First-principles data

bond-breaking step that turns adsorbed CH₃CHNCH₃ into adsorbed CH₃CNCH₃ plus hydrogen adatom on Al/Ir-terminated IrAl(110)
functional: harmonic transition-state theory on RPBE//rev-vdW-DF2
log10 k_fwd (s⁻¹) at 200 °C: 10.0
log10 k_fwd (s⁻¹) at 300 °C: 10.7
log10 k_fwd (s⁻¹) at 400 °C: 11.2
log10 of the reverse rate coefficient in s⁻¹ per surface site at 300 °C, for unit coverages of the reacting species: 2.4
log10 of the reactive sticking coefficient at 300 °C: -6.5